First-principles data

| compound | space group | system | functional | remark | result |
|---|---|---|---|---|---|
| MnFeNi2 intermetallic | Pmmm | - | PET-OMat-S (machine-learned potential) | not the ground state; doubtful: it relaxed to a cell whose proportions differ from the given one's by over 8% | shear modulus (Hill average) 60.13 GPa; Young's modulus (Hill average) 156.1 GPa; Poisson's ratio (Hill average) 0.298; longitudinal speed of sound in a polycrystal 5.085 km/s; transverse speed of sound in a polycrystal 2.727 km/s; elastic Debye temperature 399.2 K |
| Zr2TiGeO8 | I-4 | substitutional aluminum impurity at the germanium site (Al_Ge), site fraction 1/4 | DFT-r2SCAN | - | net spin moment of the cell 1 μB; largest spin moment on one atom 0.096 μB |
| Ta2NiAl3 | R-3m | Au substituting for Ni, 1 in 4 | DFT-r2SCAN | - | density of states within about 0.4 eV of the Fermi level 0.437 states/eV per atom |
| La3AuGa2 intermetallic | P4/mmm | (1 1 0) surface, 7.9-Å-thick slab | DFT-PBEsol | - | work function 3.27 eV |